Computed values

Q: What does r²SCAN+rVV10 on r²SCAN geometries give for interstitial Y in a-C:H (36 at.% H) (mean over the most stable site of each cell) (remark: not checked against measurements; the glass is a bond-switching model; an electronic state is unsure; charge or spin leaves the guest in some cells; inside a band)?
A: The transition level above valence band (+2/+1) is -0.70 eV.

Q: What does HSE06 ΔSCF on r²SCAN geometries give for an In atom (neighbours O at 2.07, 2.09, 2.15, 2.17 and 2.24 Å; nearest metal Ga at 3.14 Å; 3.64 Å from the defect) at an O vacancy (charge +2; the missing O was bonded to 2 Ga and 1 Zn; nearest metals Ga at 1.8 Å, Zn at 1.9 Å, Ga at 2.7 Å, Ga at 2.7 Å and Ga at 3.4 Å) in amorphous In-Ga-Zn oxide (In:Ga:Zn = 2:1:1) (remark: not checked against measurements; a learned potential made the glass; without the cell's charged background, about 0.2 eV higher per unit of positive charge)?
A: The core-level In 3d binding-energy shift (relative to its element's mean in the defect-free film) is 0.16 eV.

Q: What does rev-vdW-DF2 give for the band of the O-O stretch of OH bonded to Hf and O (one mode per cell) at the reacting site after the step O-HfCl3* + H2O2 → O-HfCl2(OOH)* + HCl (earlier: HfCl4 binds at O-H and loses Cl as HCl) on α-cristobalite SiO2(101) with 4.9 single silanols per nm² (1.6 nm² cell) (remark: not checked against measurements; the product may have lower forms)?
A: The infrared intensity (per cell, field normal to the surface) is 0.6 km/mol.

Task: estimate the HSE06-D3(BJ)//r²SCAN+rVV10 with a ωB97M-V cluster correction result for the etch step (*Ge)3GeBr + H(g) → (*Ge)2GeHBr + *Ge• (H• breaking the Ge-Ge back bond) on Br-terminated Ge(111) (one Br per surface Ge atom) (periodic slab with a lateral area of 1.25 nm²) (remark: not checked against measurements).
Answer: adsorption energy before reaction (negative if bound) 0.01 eV

Task: estimate the r²SCAN result for Ir (fcc) sigma-3 (111)[1-10] symmetric tilt grain boundary containing Co (Γ = 1/0.77 atoms/nm²) (remark: this method missed its lab check).
Answer: segregation energy from a substitutional site in bulk Ir (negative if bound) (most stable site) -0.11 eV

Q: What does RPBE on r²SCAN geometries give for vacancy-mediated Fe diffusion in ScAl [Pm-3m, no. 221] (on the Al sublattice, in a pair with one Al vacancy)?
A: The magnetic moment of Fe (at the transition state) is 1.70 μB.

Task: estimate the LC-ωPBE-D3(BJ)/SMD//B3LYP-D4 result for the aqueous cleavage of the Si-O bond of Si(OH)3-OC2H5 (a cluster model of deposited SiO2) by water (3 further explicit waters, in pure water, associative path) (remark: this method missed its lab check).
Answer: Gibbs energy barrier at 25 °C (largest rise from the reactants or any minimum reached first) 93.7 kJ/mol and log10 of the Eyring rate per bond in s⁻¹ (25 °C, in pure water) -3.6

Q: What does r²SCAN+rVV10 give for the reaction Si-H + NH3 → Si-NH2 + H2 of one molecule with one Si-H bond in silicon-rich hydrogenated amorphous silicon nitride (SiN:H) with 13% H (modelled as Si52N56H16) (at one 1.48 Å bond picked for a low transition state, with the attacked Si bonded to 1 H and 3 N, and the leaving H to 1 Si, in the product) (remark: the glass is a bond-switching model)?
A: The Bader charge of the attacked Si is 3.10 e and the Bader charge of the molecule's N is -1.70 e.

Q: What does r²SCAN+rVV10 give for polar orthorhombic HfO<sub>2</sub> (space group 29) with cation-site Y at 6.25% and compensating O vacancies on 1.56% of the O sublattice ((001) thin film, in-plane biaxial strain -2%, one Hf<sub>30</sub>Y<sub>2</sub>O<sub>63</sub> quasirandom supercell, homogeneous ferroelectric switching along the polar/spacer layer-exchange path)?
A: The mean travel of the anions relative to the cations is 0.564 Å and the effective charge of an anion over its travel is -2.02 e.

Q: What does r²SCAN give for an O atom (bonded to 3 In and 1 Zn; 3.10 Å from the defect) at an O vacancy (charge +2; the missing O was bonded to 2 In and 2 Zn; nearest metals Zn at 2.4 Å, In at 2.5 Å, Zn at 2.7 Å, In at 2.8 Å and Zn at 2.9 Å) in amorphous In-Zn-O with In:Zn = 1:1 (remark: such values missed their lab check; a learned potential made the glass)?
A: The quadrupole coupling C_Q of ¹⁷O is -3.25 MHz and the field-gradient asymmetry η is 0.32.

Q: What does r²SCAN give for a Ga atom (neighbours O at 1.84, 1.85, 1.87 and 1.87 Å; nearest metal Ga at 3.04 Å; 4.63 Å from the defect) at an O vacancy (charge +1; the missing O was bonded to 1 In and 2 Ga; nearest metals In at 2.1 Å, Ga at 2.2 Å, Ga at 2.4 Å, Ga at 2.8 Å and Ga at 2.8 Å) in amorphous In-Ga-O with In:Ga = 1:5 (remark: not checked against measurements; a learned potential made the glass; this method's Ga and In couplings were 30 to 70% too small in two measured radicals; the isotropic part lacks core polarization; this form is never the stable one in HSE06)?
A: The isotropic ⁶⁹Ga hyperfine coupling is 106 MHz, the principal ⁶⁹Ga hyperfine value (smallest in size) is 102 MHz, the principal ⁶⁹Ga hyperfine value (middle in size) is 103 MHz and the principal ⁶⁹Ga hyperfine value (largest in size) is 113 MHz.

Task: estimate the HSE06 result for an Os atom occupying a Ga lattice site in zincblende GaP [F-43m, no. 216] (charge 0, spin 1/2, about C3v symmetry, nucleus: P with 4 Ga at 2.36 Å, 6.0 Å from the atom with the most spin, mean of 3 alike) (remark: the isotropic part lacks core polarization).
Answer: principal ³¹P hyperfine value (smallest in size) 50.5 MHz, principal ³¹P hyperfine value (middle in size) 51.2 MHz and principal ³¹P hyperfine value (largest in size) 68.9 MHz